Calculated properties

| formula | symmetry | case | method | remark | surface energy σ [J m⁻²] |
|---|---|---|---|---|---|
| orthorhombic Au2CsRbSe2 (010) | Amm2 | film 3.6 angstroms in thickness | DFT (PBE) | - | 0.2 |
| β-gallium sesquioxide (110) | C2/m | film 6.0 angstroms in thickness | PBE+D3(BJ) | doubtful: it includes the strain energy of another functional's geometry | 1.3 |
| CdZnSe2 | R3m | (11-20) surface, 4.1 Å film | PET-OMat-S (machine-learned potential) | - | 0.2 |
| tetragonal MgO2Sn (100) | P4/nmm | film 4.7 angstroms in thickness | MACE-MPA-0+D3(BJ) (machine-learned potential) | - | 1.3 |
| orthorhombic HfO4W (010) | Cmmm | film 6.9 angstroms in thickness | DFT-LDA | doubtful: it includes the strain energy of another functional's geometry | 1.2 |
| trigonal CdMgO4Zn2 (11-20) | P3m1 | film 6.7 angstroms in thickness | PBEsol+D3(BJ) | doubtful: it includes the strain energy of another functional's geometry | 1.4 |
| tetragonal As2Ir2La (110) | P4/nmm | film 8.7 angstroms in thickness | PET-OMAD-S (machine-learned potential) | - | 0.9 |
| orthorhombic MoNb2W (010) | Cmm2 | film 9.2 angstroms in thickness | PET-OMAD-S (machine-learned potential) | - | 2.7 |
| Pb3GeSn2 | Imm2 | (010) surface, 20.9 Å film | MACE-MPA-0 (machine-learned potential) | - | 0.4 |
| trigonal AlAsGa2Sb2 (11-20) | P3m1 | film 8.6 angstroms in thickness | PET-OMat-S (machine-learned potential) | - | 0.5 |
| orthorhombic Ge2NiPt (100) | Pmn21 | film 5.4 angstroms in thickness | DFT (PBE) | - | 1.2 |
| trigonal Cd2HgS2Se (11-20) | P3m1 | film 4.3 angstroms in thickness | PET-OMAD-S (machine-learned potential) | - | 0.3 |
| TiP-type hafnium monophosphide (11-20) | - | film 5.4 angstroms in thickness | DFT (PBEsol) | - | 2.0 |
| orthorhombic Pb3S2Se (001) | Immm | film 12.7 angstroms in thickness | DFT (PBEsol) | - | 0.4 |
| CrB-type yttrium monosilicide (100) | - | film 8.6 angstroms in thickness | DFT (PBE) | - | 1.6 |
| rock-salt aluminium arsenide (001) | Fm-3m | film 15.8 angstroms in thickness | DFT (PBEsol) | - | 0.5 |